compound	space group	case	method	remark	result	measured
MnZn2N3	No. 36	(100) slab, film thickness 4.7 Å	DFT-r2SCAN	not the ground state	mean distance to the nearest neighbour 1.816 Å; distance between the film's outermost nuclei 2.910 Å; shortest distance between two atoms 1.734 Å	-
Y5SiTe5	No. 12	-	DFT-r2SCAN	-	calculated band gap 0.00 eV	-
TaTcIrAl	No. 216	tantalum-site niobium, 25% Nb doping	AM05	-	density of states within about 0.4 eV of the Fermi level 0.109 states/eV per atom	-
MgTe (magnesium telluride)	No. 59	(010) slab, film thickness 7.0 Å	DFT (LDA)	-	calculated band gap 2.20 eV	bulk MgTe (phase not stated): band gap 3.5 eV (approximate value)
ordered Mg0.4Cd0.4Zn0.2Te	No. 119	-	MACE-MPA-0 (machine-learned potential)	-	elastic constant C44 18.46 GPa; Poisson's ratio (Hill average) 0.335	-
BaPtTeO6	No. 149	(11-20) slab, film thickness 5.3 Å	DFT-HSE06	doubtful: the cells may differ in a second way, such as a distortion that only some of them made, so their differences needn't come from the stated change	calculated smallest direct gap 1.563 eV	-
In2Te3 (indium(III) telluride)	No. 167	(0001) slab, film thickness 13.3 Å	DFT-PBEsol	doubtful	work function 5.49 eV	-
V6MoGe	No. 200	-	LAK	-	density of states within about 0.4 eV of the Fermi level 0.831 states/eV per atom	-
BaSr2Cu	No. 160	strontium-site lanthanum (site 2 of 2), 1/14 substitution	DFT-r2SCAN	-	lattice constant a 4.452 Å; lattice constant c 32.53 Å; mean distance from the doped site to its 3 nearest neighbours 2.883 Å; change in volume per atom -0.924 %	-
Sc5AlN6	No. 164	neutral vacant nitrogen site (site 3 of 3), 48-atom host supercell, chemical potentials taken from the elemental phases	DFT-PBEsol	-	formation energy 3.60 eV	-
FeNiZn2	No. 99	neutral nickel antisite on the zinc site (next to 4 Fe and 8 Zn), 32-atom supercell	BEEF-vdW	-	density of states within about 0.4 eV of the Fermi level 0.591 states/eV per atom; spin polarisation near the Fermi level -25.68 %; net spin moment of the cell 21.27 μB; largest spin moment on one atom 2.402 μB	-
Mg3Zn2Cd4Se9	No. 8	-	DFT-r2SCAN	-	mean distance from Cd to its 4 nearest neighbours 2.652 Å; mean distance from Zn to its 4 nearest neighbours 2.468 Å	-